[HSE06] alpha-quartz SiO2 (P3221), C on Si's site next to Sn on Si's site, charge +1, spin 1/2, about C1 symmetry, nucleus: O with 2 Si at 1.60 to 1.62 Å, 2.56 Å from the atom with the most spin: net p-electron spin within the atom's projector augmented-wave sphere = 0.048 electrons